Calculated properties

formula & space group & case & functional & change in total magnetization of the cell upon insertion of one Sc atom [μ_B] \\
\hline
tetragonal Nb$_{4}$N$_{5}$ & I4/m & Sc$_\text{i}$ defect & r2SCAN & 0.00 \\